Simulation summary

Pt$_{12}$GaPbAl$_{2}$ (I4/mmm)
functional: mBEEF
volume: 15 Å³ per atom

LuVO$_{3}$ perovskite
functional: DFT (PBEsol)
volume: 11 Å³ per atom

Fe$_{4}$Co$_{4}$PtNi (Amm2)
functional: DFT (PBEsol)
volume: 11 Å³ per atom

CrMo$_{2}$C$_{2}$ (C2/m)
functional: r²SCAN+rVV10
volume: 11 Å³ per atom